* cubic La₂CoZrO₆ (Fm3̄m), in the La₂CoTiO₆ lattice: PBE (remark: doubtful) magnetic moment 0.09 μB per atom
* hexagonal SrAgAs (P6₃/mmc), ε_[11̄00] = -1.2%, uniaxial: MACE-MPA-0 (machine-learned potential) (remark: without LO-TO splitting) top zone-centre optical mode 172 1/cm
* monoclinic SnZnSeTe (Pm), (001) plane strained biaxially by -1%: r²SCAN mean atomic volume 30.0 A^3/atom
* tetragonal Pd₃Pt₅ (I4/mmm): PET-OMat-S (machine-learned potential) mean atomic volume 15.4 A^3/atom
* monoclinic ordered Sn₀.₂₅Ge₀.₂₅Si₀.₅O₂ (Pm), (001) plane strained biaxially by -1%: rigid-ion Morse (force field) strain energy per atom 2.741 meV atom⁻¹, average in-plane stress (σ_xx + σ_yy)/2 (tensile > 0) -4.642 GPa
* zinc-blende SiGe (F-43m), -1.2% biaxial strain in the (110) plane: PBE lowest zone-center optical phonon frequency (negative if imaginary) 405.6 1/cm
* rhombohedral TiSiC₂ (R3m), (0001) plane strained biaxially by +1.5%: PBEsol lowest zone-center optical phonon frequency (negative if imaginary) 172.8 1/cm
* hexagonal Mn₅Si₃ (P6₃/mcm): MS2 (remark: doubtful: it includes the strain energy of another functional's geometry) formation energy per atom -0.29 eV per atom [experiment: formation enthalpy = -48 kcal/mol (D88, 298 K)]
* tetragonal Th₂AlH₄ (I4/mcm): PBEsol formation energy per atom -0.51 eV per atom
* trigonal In₃P₂As (P3m1): GFN1-xTB (tight binding) (remark: without LO-TO splitting) top zone-centre optical mode 337 1/cm
* tetragonal W₃Ge₂Si₄ (I4/mmm), (001) plane strained biaxially by +0.75%: LDA calculated energy band gap 0.00 eV
* tetragonal Hf₂Au (I4/mmm): PBEsol (ρλ)_ab 18.89 10⁻¹⁶ Ω m²